{"compound": "hcp Ru (10-12)[1-210] symmetric tilt grain boundary containing Ge", "system": "1 solute atom per 0.69 nm²", "method": "DFT-PBEsol", "remark": "the same calculation in r2SCAN missed its lab check", "ΔE_seg for the most stable segregation site, bulk Ru substitutional reference (negative = attractive) [eV]": -0.84}